Computed values

DFT-PBEsol run on Co2Cu2Ni (C2/m) finished: energy of mixing from Co4Ni and Cu4Ni in the I4/m structure = 96.52 meV/atom, Poisson's ratio (Hill average) = 0.312, longitudinal speed of sound in a polycrystal = 5.850 km/s, transverse speed of sound in a polycrystal = 3.059 km/s, elastic Debye temperature = 461.4 K